- Ta2MgO6 in Amm2: PBE+U maximum phonon frequency at Γ (simulation cell) 950.4 cm-1
- thenardite (Na2SO4): DFT (PBEsol) maximum phonon frequency at Γ (simulation cell) 1123 cm-1
- InAl2YN4 in Cmmm: PET-OMat-S (machine-learned potential) maximum phonon frequency at Γ (simulation cell) 706.2 cm-1
- SnTiPbBaO6 in F-43m: MS2 maximum phonon frequency at Γ (simulation cell) 794.8 cm-1
- Sr3HfTaNbO9 in Amm2: MACE-MPA-0 (machine-learned potential) maximum phonon frequency at Γ (simulation cell) 689.4 cm-1
- AlIn2ScYN5 in Imm2: SevenNet-l3i5 (machine-learned potential) maximum phonon frequency at Γ (simulation cell) 627.1 cm-1
- CaMgWMoO8 in I-4: PET-OMat-S (machine-learned potential) maximum phonon frequency at Γ (simulation cell) 845.5 cm-1
- ZrHf3Si4S4 in I4mm: DFT (PBE) maximum phonon frequency at Γ (simulation cell) 410.1 cm-1, enthalpy of mixing ΔH_mix from the P4/nmm end members ZrSiS and HfSiS -0.072 meV/atom